Formula, Symmetry, Case, Theory, Remark, Result
reaction Mo(C6H6)2* → Mo(cyclo[CCHCHCHCHCH])(C6H6)* + H* on Si-terminated tetragonal MoSi2(112) precovered with 1.2 C6H6 per nm², -, periodic surface cell of 1.65 square nanometres, harmonic transition-state theory on rev-vdW-DF2, "this method missed its lab check on clean surfaces' barriers; an adsorbed state may be short-lived; may be too fast, as any rise to the separated fragments isn't counted", decadic logarithm of the forward rate coefficient in s⁻¹ at 200 °C 0.8; decadic logarithm of the forward rate coefficient in s⁻¹ at 300 °C 2.7; decadic logarithm of the forward rate coefficient in s⁻¹ at 400 °C 4.1
zircon (ZrSiO4), -, "substitutional Al on the Si site, charge +1, spin 1, about C2 symmetry, nucleus: Si with 4 O at 1.62 to 1.63 Å, 3.28 Å from the atom with the most spin, mean of 2 alike", DD-PBE0 on HSE06 geometries, "a lower, rearranged state exists; the isotropic part lacks core polarization", isotropic ²⁹Si hyperfine parameter A_iso 1.66 MHz; anisotropic HF interaction constant b for ²⁹Si (defined by A∥ = a + 2b) -0.21 MHz
P_Ru in Ru(10-11) (site depth 2.3 Å), -, -, r2SCAN+rVV10 on rescaled rev-vdW-DF2 geometries, the same calculation in rev-vdW-DF2 missed its lab check on pure metals, "P-on-Ru defect formation energy E_f (chemical potentials: gas-phase PH3 − 3/2 H2 for P, elemental solid for Ru) 0.38 eV; ΔE_seg (this site minus the equivalent site at 4.4 Å depth) 0.03 eV"
β-Si3N4(0001) covered with NH2 (6.0 nm⁻²) and NH (6.0 nm⁻²), -, "those unreacted N-H bonds that were held in place (19 per cell) around the step N-H* + SiMe3(NMe2) → N-SiMe2(NMe2)* + CH4, slab model with a cell area of 1.5 nm²", finite-field PBEsol, not checked against measurements; each bond is taken as a local mode, total stretching-mode intensity I_IR before the reaction step (surface-normal field) 220 km/mol
amorphous Ga-Zn mixed oxide with a molar Ga-to-Zn ratio of 1:1, -, "O atom (bonded to 3 Ga; 3.07 Å from the defect) at an O vacancy (charge 0; the missing O was bonded to 1 Ga and 3 Zn; nearest metals Zn at 1.6 Å, Ga at 1.6 Å, Zn at 1.8 Å, Ga at 3.0 Å and Zn at 3.0 Å)", HSE06 on r2SCAN geometries, such values missed their lab check; a learned potential made the glass, ¹⁷O quadrupole coupling C_Q (eQV_zz/h) 5.91 MHz
amorphous Ga-Zn oxide (Ga:Zn = 2:1), -, "O atom (of a hydroxyl; neighbours Ga at 1.84 Å (which has 4 O), Zn at 1.89 Å (4 O); H at 0.987 Å; 0.99 Å from the defect) at interstitial H (charge +1; as a hydroxyl; nearest metals Zn at 2.4 Å, Ga at 2.5 Å, Ga at 2.8 Å, Ga at 2.8 Å and Ga at 2.9 Å)", LAK on r2SCAN geometries, such values missed their lab check; a learned potential made the glass; includes a lasting rearrangement of the glass, ¹⁷O quadrupole coupling C_Q (eQV_zz/h) 6.36 MHz; quadrupole asymmetry parameter η 0.84
"MoO2(OH)-NHMoO2OH + H3O⁺ acid hydrolysis reaction (aq, Mo–N cleavage, cluster model of oxidized Mo nitride surface)", -, "extra explicit H2O: 3, etchant: 1 mol/L, reaction type: hydrolysis", PBE0-D3(BJ)/SMD//B3LYP-D4, "this method missed its lab check; includes the metal's uptake of water; the metal may hold too few waters; forms with a further bridge, which can be much lower, were left out", Gibbs free energy of association of the separated reactants into the reactant complex at 25 °C 14.6 kJ/mol; ΔG(separated reactants → TS) at 25 °C for Mo–N rupture 38.4 kJ/mol; ΔG_PC relative to isolated reactants (T = 25 °C) -48.2 kJ/mol
short-circuited TiN(111)/Al0.67Sc0.33N(0001)/TiN(111) capacitor with a wurtzite film and Ti-terminated electrodes, -, "8 cation planes thick, ordered alloy with zigzag chains of the rarer cation, rock-salt TiN strained to fit the film, single domain, with 1/3 O added for each outermost cation at its top interface, at the bottom electrode", spin-polarized r2SCAN+rVV10 on geometries relaxed without spin, "the same calculation in r2SCAN+rVV10 missed its lab check; the electrode is strained by up to 5.6%; an interface reacted; sensitive to spin; carriers spilled into the film in r2SCAN+rVV10, so barriers and fields reflect a pinned band edge, not the interface; includes any change in the interface's bonding", electron barrier with polarization pointing away from the electrode minus that with it pointing toward the electrode -1.15 eV
Si substituting for Al at the coincidence interface of Al3Sc(111) with Si-terminated 3C-SiC(111), -, "interfacial solute density of one atom per 1.16 nm², 4:13 surface cells in coincidence at 13.9°, SiC side strained by 4.1% and 4.1%", RPBE, "the same calculation in r2SCAN missed its lab check; an idealized interface, with no sites tried inside the SiC; the conductor would break within itself first", "change in Griffith work of interfacial separation per solute atom (Rice-Wang, negative if embrittling), solute on the Al3Sc fracture surface -0.13 eV"
clean Si(111)-2×2 with adatoms, -, "reaction H2Se(g) → SeH* + H* (dissociative adsorption; SeH goes to the Si adatom and H to the Si rest atom) at an adatom and the nearest rest atom (bare Si and bare Si), 1.54 nm² cell", rev-vdW-DF2//r2SCAN+rVV10, not checked against measurements, ΔE_rxn from the separated reactants to the product -2.18 eV
Hf0.5Zr0.5O2 (polar orthorhombic Pca2₁) doped with Ba on 3.12% of the cation sublattice and charge-balanced by vacancies on 1.56% of O sites, -, "(001) layer under equibiaxial strain of +1%, one Zr16Hf15BaO63 special quasi-random cell, domain-wall-free switching through Pbcm with oxygen displaced across the cation layers", LDA, not checked against measurements, activation barrier for ferroelectric switching 143.1 meV per formula unit; end-point energy difference of the switching path (final minus initial) at fixed dopant arrangement 0.5 meV per formula unit; half the switched polarization along c 64.5 μC/cm2
amorphous Ga-Zn mixed oxide with a molar Ga-to-Zn ratio of 5:1, -, "Ga atom (neighbours O at 1.79, 1.84, 1.84 and 1.89 Å; nearest metal Ga at 2.83 Å), quenched sample no. 8, free of defects", HSE06 ΔSCF on r2SCAN geometries, not checked against measurements; a learned potential made the glass, ΔE_B(Ga 2p) with respect to the pristine-film Ga average -0.35 eV
amorphous In-Zn mixed oxide with a molar In-to-Zn ratio of 1:3, -, "O atom (neighbours Zn at 1.90 Å (which has 4 O), Zn at 1.98 Å (4 O), Zn at 2.04 Å (4 O), Zn at 2.05 Å (5 O)), no defects, quench #5, broadening = 1 eV, energy calibrated to expt. ZnO peak", r2SCAN with a full core hole, such values missed their lab check; a learned potential made the glass, "E_onset (O K-edge, σ = 0.25 Mb) 532.02 eV; O K-edge XAS centroid (528–548 eV) 538.70 eV; X-ray absorption peak energy E_p (O K edge, 1st of 4 peaks) 535.2 eV; energy position of oxygen K-edge XANES peak 2 of 4 540.1 eV; oxygen K-edge NEXAFS peak position (3rd peak out of 4) 541.9 eV; 4th peak energy in O K-XANES (of 4 peaks) 546.8 eV"
the reaction Rh(CH2CHCH2)(CO)2* → Rh(CH2CHCH2)(CO)* + CO* on Al/Rh-terminated RhAl(110) precovered with 15.8 Rh per nm², -, 1.01 nm² cell, harmonic transition-state theory on RPBE//rev-vdW-DF2, "may be too fast, as any rise to the separated fragments isn't counted", log10 of the reactive sticking coefficient at 300 °C 0.0
amorphous In-Ga oxide (In:Ga = 1:5), -, "In atom (neighbours O at 2.07, 2.09, 2.10, 2.11 and 2.33 Å; nearest metal Ga at 2.99 Å; 2.66 Å from the defect) at interstitial H (charge +1; as a hydroxyl; nearest metals Ga at 2.3 Å, In at 2.4 Å, Ga at 2.5 Å, In at 2.7 Å and Ga at 2.8 Å)", r2SCAN ΔSCF, "not checked against measurements; a learned potential made the glass; without the cell's charged background, about 0.2 eV higher per unit of positive charge", ΔE_B(In 3d) with respect to the pristine-film In average -0.12 eV
"fragmentation of surface-bound SiICH2CHCH2 into CH2CHCH2 and SiI adsorbates on NiSi(010) (Ni and Si in the terminating layer, unit cell edges b < a < c)", -, -, rev-vdW-DF2, "this method missed its lab check; the saddle has no imaginary mode on a rigid slab; the barrier may be too low, as DFT didn't follow the whole path", transition-state energy relative to the adsorbed reactant 1.05 eV
amorphous SiO2 with 4.1 OH/nm², -, "band of the Si-O stretch of OH bonded to Hf and Si (one mode per cell) at the reacting site before the step O-H* + O-HfBr3* → (O)2HfBr2* + HBr (earlier: HfBr4 binds at O-H and loses Br as HBr), slab model with a cell area of 1.5 nm²", rev-vdW-DF2, "not checked against measurements; one small patch, and a learned potential made the glass", absolute IR intensity A per cell (E-field perpendicular to the surface) 17 km/mol
4H-SiC, P63mc, "Ti on Si's site next to interstitial H, on the quasi-cubic site of Si, net spin 0 μB at charge +1 and 1 μB at charge 0", r2SCAN, one charge is never the lowest (negative U); such energies were too low in their lab check, "E_em for electron capture at q = +1 (vertical, if radiative) 0.25 eV; E_abs for electron photoemission to the conduction band from q = 0 (vertical) 1.39 eV; vertical emission energy for radiative hole capture at charge state 0 1.22 eV; vertical optical ionization energy, hole to the valence band, initial charge state +1 2.36 eV"
hydroxylated alpha-phase Al2O3 (0001) with 15.3 × 10¹⁴ bridging OH groups per cm², -, "Si atom (in a molecule with no bond to the surface; bonded to 3 O and C) of intact adsorbed (3-aminopropyl)triethoxysilane, surface coverage 0.73 nm⁻²", PBEsol ΔSCF on r2SCAN+rVV10 geometries, not checked against measurements, core-level Si 2p3/2 binding-energy shift (relative to Si bonded to 3 O and C in gaseous APTES) -0.20 eV
reaction Al(N(CH3)2)Cl* → Al(N(CH3)2)* + Cl* on Al/Cu-terminated θ-CuAl2(101), -, -, harmonic transition-state theory on RPBE//rev-vdW-DF2, -, decadic logarithm of the forward rate coefficient in s⁻¹ at 200 °C 3.8; decadic logarithm of the forward rate coefficient in s⁻¹ at 300 °C 5.4; decadic logarithm of the forward rate coefficient in s⁻¹ at 400 °C 6.5; log10 of the backward rate constant in site⁻¹ s⁻¹ at 300 °C and unit coverages 7.6
SiH2I2 adsorbed on bare rutile TiO2(110), -, "coverage 0.87 per nm², intact", r2SCAN+rVV10, "at best metastable, as a reacted form is lower in r2SCAN+rVV10", net QTAIM charge of the adsorbate 0.13 e; vacuum level shift ΔE_vac due to adsorption -0.73 eV
the reaction SiClF3* → SiF3* + Cl* on Si/Ti-terminated Ti5Si3(0001), -, -, rev-vdW-DF2, not checked against measurements; the program warned about an electronic state, reaction energy for separately adsorbed reactants and products -1.83 eV
reaction Ni(CO)4* → Ni(CO)3* + CO* on Ni-terminated δ-Ni2Si(100) (axes b < a < c) precovered with 2.9 N(CH3)2 per nm², -, periodic surface cell of 1.05 square nanometres, rev-vdW-DF2, "this method missed its lab check on clean surfaces' barriers; the layer rearranges into a higher form than its reference, and a lower one may exist; the saddle is mainly another motion than the bond's breaking", saddle-point energy with respect to the gaseous reactant -1.67 eV
2H-MoS2, P63/mmc, "O on S's site next to Ti on Mo's site, 2H polytype, at the measured lattice, charge 0, Cs symmetry, local vibrational mode: the highest of 4", RPBE, -, vibrational frequency in the harmonic approximation 538 1/cm